Fe₄Co₃Ni₉ intermetallic [R3̄m, No. 166] | hybrid DFT (HSE06) | E_f: -0.22 eV per atom
La2NiGaO6 [C2/m], neutral O vacancy (site 1 of 2), 40-atom cell | hybrid DFT (HSE06) (remark: doubtful) | total magnetic moment per cell: 4 μ_B
FrNaH₂ (francium sodium hydride) [P4/nmm, No. 129] | DFT (r2SCAN) | E_f: -0.24 eV per atom
Ir6Al2B [Fm-3m], (111) surface, 13.6 Å film | hybrid DFT (HSE06) | theoretical energy gap: 0.00 eV
Y₄Ir₂Pd intermetallic [C2/m, No. 12] | r2SCAN-L | theoretical energy gap: 0.00 eV
SrAg₅Al₇ intermetallic [Imm2, No. 44], palladium on the silver site (Pd_Ag) (12-fold site), 20% Pd | hybrid DFT (HSE06) | density of states N(E) averaged over approximately E_F ± 0.4 eV: 0.252 states/eV per atom
AlGeTe₃, neutral missing aluminum atom (v_Al) in a sheet, 40-atom cell | mBEEF (remark: doubtful) | total magnetic moment per cell: 3 μ_B
TaAlB [Cmcm], (100) surface, 4.9 Å film | HISS (remark: doubtful: it includes the strain energy of another functional's geometry) | γ_surf: 3.18 J/m^2
Mn₂ZnC (manganese zinc carbide) [R3̄m, No. 166], (112̄0) surface plane, 8.4 Å film | DFT (PBEsol) | γ_surf: 2.40 J/m^2
MgNi₂P₂ (magnesium nickel phosphide) [I4/mmm, No. 139], (100) surface plane, 11.5 Å film | DFT-LDA | density of states N(E) averaged over approximately E_F ± 0.2 eV: 0.422 states/eV per atom
zinc tin antimonide (ZnSnSb₂) [I4̄2d, No. 122] | PBEsol+D3(BJ) | theoretical energy separation between the highest filled and lowest empty states: 0.112 eV
Mg₄NbRh₅ intermetallic [P4/mmm, No. 123] | PET-OMAD-S (machine-learned potential) | E_f: -0.44 eV per atom
inverse trirutile V₂WO₆, manganese on the tungsten site (Mn_W), 1 in 4 | DFT (r2SCAN) | density of states N(E) averaged over approximately E_F ± 0.4 eV: 0.362 states/eV per atom | degree of spin polarisation around E_F: 99.31 % | total magnetic moment per cell: 17 μ_B | highest spin magnetic moment among all atomic sites: 3.752 μ_B
MgVO₃ (magnesium vanadium oxide) [Cmcm, No. 63], manganese on the magnesium site (Mn_Mg), 1 in 6 | hybrid DFT (HSE06) | substitution energy E_sub: 1.78 eV
Zr₃VIn₂C₂ (zirconium vanadium indium carbide) [P3m1, No. 156], phosphorus on the carbon site (P_C) (next to 3 V and 3 Zr), 1 in 8 | r2SCAN+D3(BJ)-ATM (remark: doubtful: the cells may be in different spin or electronic states, so their differences needn't come from the stated change) | substitution energy E_sub: -0.64 eV
Mg3BN3 [P63/mmc], V substituting for Mg (3-fold site), 1 in 24 | PBE0 (remark: doubtful) | theoretical width of the largest electronic gap close to E_F: 1.680 eV
Cs2ZrCl6 [Fm-3m], (111) surface, 12.0 Å film | mTASK | EA: 2.14 eV
AgZnGa intermetallic, thin (112̄0)-oriented layer, about 9 Å thick, with Li for the outermost Ag | hybrid DFT (HSE06) | theoretical energy gap: 0.00 eV
Fe₅O₈ (iron oxide) [C2/m, No. 12], (110) surface plane, 4.8 Å film | DFT (PBEsol) (remark: doubtful) | γ_surf: 1.10 J/m^2
CaAl2O4 [P21/m], (010) surface, 9.4 Å film | HSEsol | theoretical minimum direct band gap: 5.418 eV
MgZn₂S₃ (magnesium zinc sulfide) [Cmc2₁, No. 36], neutral oxygen interstitial defect (Oᵢ), 48-atom cell | r2SCAN+D4 | theoretical width of the largest electronic gap close to E_F: 3.226 eV | theoretical energy separation between the highest filled and lowest empty states: 3.226 eV
Ta₄Cr₂C₃ (tantalum chromium carbide) [P3m1, No. 156], neutral chromium self-interstitial (Crᵢ), 36-atom cell, from the pure elements | DFT (r2SCAN) | formation energy: 4.13 eV
YPb₃ intermetallic [Pm3̄m, No. 221], calcium on the yttrium site (Ca_Y), 25% Ca | DFT (r2SCAN) | lattice parameter a: 4.876 Å | mean dopant-site bond length (CN = 12): 3.468 Å | ΔV/V (per-atom volumes): 0.936 %
SrNi₄P₂ (strontium nickel phosphide) [P4₂/mnm, No. 136], (001) surface plane, 3.5 Å film | DFT (PBEsol) | work function Φ: 3.25 eV